First-principles data

r2SCAN meta-GGA gives CrPSe (P213) an energy above the hull (EAH) of 73 meV per atom, a cohesive energy of 3.68 eV atom⁻¹ and a density of 5.01 g/cm3.